First-principles data

Task: estimate the PBEsol + Boltzmann transport with a constant mean free path result for Ca3Pd (Pnma) (r2SCAN structure, axes c < a < b) (remark: the same calculation in r2SCAN missed its lab check; the mean Hall coefficient's sign depends on the scattering that is assumed).
Answer: ordinary weak-field Hall coefficient at 295 K (negative if electron-like) (field along a) 1.64 ×10⁻¹⁰ m³/C, ordinary weak-field Hall coefficient at 295 K (negative if electron-like) (field along b) 0.316 ×10⁻¹⁰ m³/C, ordinary weak-field Hall coefficient at 295 K (negative if electron-like) (field along c) 10.3 ×10⁻¹⁰ m³/C and ordinary weak-field Hall coefficient at 295 K (negative if electron-like) (averaged over directions) 4.07 ×10⁻¹⁰ m³/C

Q: What does ωB97M-V//r2SCAN+rVV10 give for Mo(C₆H₆)₂ on amorphous SiO₂ with 4.1 Si-CH₃ groups/nm² (molecular adsorbate, areal density 0.69 nm⁻²) (remark: not checked against measurements; one small patch, and a learned potential made the glass)?
A: The adsorption energy (negative if bound) is -0.66 eV.

Q: What does transition-state theory on HSE06-D3(BJ)//r2SCAN+rVV10 give for the reaction O-[C4H12NSi]* + Zr(NMe2)4 → O-Zr(NMe2)3* + [C4H12NSi]NMe2* (Zr(NMe2)4 = tetrakis(dimethylamido)zirconium) at a full inhibitor layer of bis(dimethylamino)dimethylsilane (bound by SiMe2(NMe2)2 + H* → SiC4H12N* + C2H7N; 2.3 per nm²), less one molecule per cell, on hydroxylated monoclinic ZrO2(-111), with 4.5 bridging OH per nm² (1.33 nm² cell, gas at 10 Pa) (remark: not checked against measurements; an unconfirmed saddle; with estimated vibrations)?
A: The log10 of the rate constant of the reaction from the adsorbed state in s⁻¹ (250 °C) is -27.4.

Q: What does r2SCAN-D4/SMD//B3LYP-D4 give for the reaction in water with NH₃ and Zr(OH)₃(OZr(OH)₃) as reactants and Zr(OH)₃(NH₂) and Zr(OH)₄ as products (in pure water, 1 M undissociated molecules, continuum solvation only) (remark: checked against only a few measurements)?
A: The Gibbs energy of reaction at 25 °C is 69.0 kJ/mol.